DFT results

With B2GP-PLYP-D3(BJ)//ωB97X-D3(BJ), we obtain for the gas-phase dissociative ionization e⁻ + BH2(CF3) → BH(CF3) + H⁺ + 2 e⁻ (remark: not checked against measurements) a minimum energy thermochemically required for the reaction at 0 K of 18.07 eV.
Calculations on the gas-phase dissociative electron attachment e⁻ + GaMe2(PH3) → GaMe(PH3)⁻ + CH3 with B2GP-PLYP-D3(BJ)//ωB97X-D3(BJ) (remark: not checked against measurements; a structure keeps a stray imaginary mode) yield a minimum energy thermochemically required for the reaction at 0 K of 1.63 eV.
Calculations on the gas-phase dissociative ionization e⁻ + SiMe3(nBu) → SiMe2(nBu)⁺ + CH3 + 2 e⁻ with ωB97M-V//ωB97X-D3(BJ) (remark: not checked against measurements) yield a minimum energy thermochemically required for the reaction at 0 K of 9.64 eV.
Calculations on the gas-phase dissociative electron attachment e⁻ + InMe2(nPr) → InMe2 + nPr⁻ with ωB97M-V//ωB97X-D3(BJ) (remark: not checked against measurements) yield a minimum energy thermochemically required for the reaction at 0 K of 2.62 eV.
With CCSD(T)//ωB97X-D3(BJ), we obtain for the gas-phase dissociative electron attachment e⁻ + Ge(O)Me → GeO⁻ + CH3 (remark: not checked against measurements) a minimum energy thermochemically required for the reaction at 0 K of 0.26 eV.
Calculations on the gas-phase dissociative ionization e⁻ + IrMe2 → IrMe + CH3⁺ + 2 e⁻ with CCSD(T)//ωB97X-D3(BJ) (remark: not checked against measurements) yield a minimum energy thermochemically required for the reaction at 0 K of 12.41 eV.
With r²SCAN-D4//ωB97X-D3(BJ), we obtain for dissociative electron attachment to gas-phase NiF2 yielding NiF⁻ + F (remark: not checked against measurements; a ground state's spin is unsure) a minimum energy thermochemically required for the reaction at 0 K of 3.73 eV.
Calculations on the gas-phase ion-pair formation e⁻ + SeCl(NHMe) → SeCl⁻ + NHMe⁺ (rearranged) + e⁻ with PBE0-D3(BJ)//ωB97X-D3(BJ) (remark: not checked against measurements) yield a minimum energy thermochemically required for the reaction at 0 K of 6.21 eV.
Calculations on the process VOCl3(g) + e⁻ → VCl3(g) + O⁺(g) + 2e⁻ with B2GP-PLYP-D3(BJ)//ωB97X-D3(BJ) (remark: not checked against measurements) yield a minimum energy thermochemically required for the reaction at 0 K of 20.17 eV.
Calculations on the gas-phase dissociative electron attachment e⁻ + Pd(allyl)H → PdH + allyl⁻ with PBE0-D3(BJ)//ωB97X-D3(BJ) (remark: not checked against measurements) yield a minimum energy thermochemically required for the reaction at 0 K of 1.64 eV.
With B2GP-PLYP-D3(BJ)//ωB97X-D3(BJ), we obtain for the gas-phase dissociative ionization e⁻ + SnMe3(CH2SiMe3) → SnMe3⁺ + CH2SiMe3 + 2 e⁻ (remark: not checked against measurements) a minimum energy thermochemically required for the reaction at 0 K of 9.33 eV.
Calculations on the dissociative attachment process e + CoHF2 → H⁻ + CoF2 in the gas phase with r²SCAN-D4//ωB97X-D3(BJ) (remark: not checked against measurements) yield a minimum energy thermochemically required for the reaction at 0 K of 1.06 eV.
With PBE0-D3(BJ)//ωB97X-D3(BJ), we obtain for the gas-phase dissociative electron attachment e⁻ + 4-CF3C6H4NH2 → C7H4F3 (SMILES FC(F)(F)c1cc[c]cc1) + NH2⁻ (parent molecule: 4-(trifluoromethyl)aniline) (remark: not checked against measurements) a minimum energy thermochemically required for the reaction at 0 K of 3.98 eV.
With ωB97M-V//ωB97X-D3(BJ), we obtain for the gas-phase dissociative electron attachment e⁻ + AlMe2(NMe2) → AlMe2 + NMe2⁻ (remark: not checked against measurements) a minimum energy thermochemically required for the reaction at 0 K of 3.68 eV.
Calculations on the ionizing electron–WCl2(OH) collision producing WCl2 + OH⁺ + 2e in the gas phase with PBE0-D3(BJ)//ωB97X-D3(BJ) (remark: not checked against measurements; a ground state's spin is unsure) yield a minimum energy thermochemically required for the reaction at 0 K of 17.71 eV.
With B2GP-PLYP-D3(BJ)//ωB97X-D3(BJ), we obtain for the gas-phase dissociative ionization e⁻ + SnCl(NMe2)2 → SnCl(NMe2)⁺ + NMe2 + 2 e⁻ (remark: not checked against measurements; a structure keeps a stray imaginary mode) a minimum energy thermochemically required for the reaction at 0 K of 8.57 eV.